{"formula": "Al3BN2P2", "sg": "Pm", "xc": "DFT (PBEsol)", "bulk modulus [GPa]": 140}
{"formula": "AlO", "sg": "Imm2", "case": "on the lattice of GaO", "xc": "HSE06 hybrid DFT", "computed E_gap [eV]": 3.35}
{"formula": "calcium magnesium oxide", "sg": "P4/nmm", "xc": "SevenNet-l3i5 (machine-learned potential)", "V/N [Å^3/atom]": 13.2}
{"formula": "Mo5Sc", "sg": "C2/m", "case": "+0.75% isotropic strain within the (001) plane", "xc": "SevenNet-0 (machine-learned potential)", "remark": "without LO-TO splitting", "maximum zone-center phonon frequency (no LO-TO splitting) [cm-1]": 233}
{"formula": "AsGa2Sb", "sg": "P-4m2", "case": "+2.25% isotropic strain within the (001) plane", "xc": "PET-OMAD-S+D3(BJ) (machine-learned potential)", "average lattice thermal conductivity at 300 K [W/(m K)]": 15.96, "300 K lattice thermal conductivity (LTC) transverse to the c axis [W/(m K)]": 17.05, "phonon thermal conductivity along the c-axis at 300 K [W/(m K)]": 13.77, "isotopically pure lattice thermal conductivity κ_pure at 300 K, averaged over x, y and z [W/(m K)]": 16.21}
{"formula": "C15 TaV2", "case": "+0.8% isotropic strain within the (111) plane", "xc": "r2SCAN+D3(BJ)-ATM", "density of states within about 0.2 eV of the Fermi energy [states/eV per atom]": 1.504, "E_strain [meV per atom]": 0.615, "⟨σ∥⟩ (tension positive) [GPa]": 1.260}
{"formula": "Li8Po3Te", "sg": "Pm-3m", "xc": "DFT (PBEsol)", "total (electronic + ionic) dielectric constant": 9.1}
{"formula": "GeHf3O8", "sg": "Immm", "xc": "HSE06 hybrid DFT", "computed E_gap [eV]": 3.98}